## LaYO3 [R32], Ba substituting for Y, 1 in 6
DFT (LDA) results
remark: doubtful: the moment doesn't fit the electron count, so bands are partly filled on this k-mesh
computed maximum gap around the Fermi energy: 3.725 eV
computed gap between the highest occupied and lowest unoccupied levels: 0.000 eV

## KInTe2 [I4/mcm]
DFT-PBEsol results
computed maximum gap around the Fermi energy: 0.910 eV
computed gap between the highest occupied and lowest unoccupied levels: 0.910 eV

## Ge2Si [C2/m]
DFT (LDA) results
computed maximum gap around the Fermi energy: 0.426 eV
computed gap between the highest occupied and lowest unoccupied levels: 0.426 eV

## InGaSe2 [P3m1]
r²SCAN0 results
computed maximum gap around the Fermi energy: 2.205 eV
computed gap between the highest occupied and lowest unoccupied levels: 2.205 eV

## RbKSn2O3 [R-3m], neutral O vacancy, under +1% of biaxial strain in the (0001) plane (on the ordered crystal's own axes), 28-atom cell
PBE0@PBE results
computed maximum gap around the Fermi energy: 1.885 eV
computed gap between the highest occupied and lowest unoccupied levels: 1.885 eV

## MgCdZn2S4 [R3m], In_Zn defect (site 2 of 2), 1 out of 8
DFT-PBE results
computed maximum gap around the Fermi energy: 1.320 eV
computed gap between the highest occupied and lowest unoccupied levels: 0.000 eV

## In4Sc4Cd4O15N [R3m]
HSEsol results
computed maximum gap around the Fermi energy: 2.270 eV
computed gap between the highest occupied and lowest unoccupied levels: 2.270 eV
maximum atom-resolved spin moment: 0.629 μ_B

## SrMgSe2 [R-3m], neutral Se vacancy, under -1.5% of biaxial strain in the (0001) plane ({111} on the underlying cubic axes), 28-atom cell
HSE06@PBE results
remark: doubtful
computed maximum gap around the Fermi energy: 1.486 eV